First-principles data

crystal & space group & method & energy relative to the P63/mmc phase [meV/atom] \\
\hline
TiO$_{2}$ & I4$_{1}$/amd & DFT (PBEsol) & 0.28 \\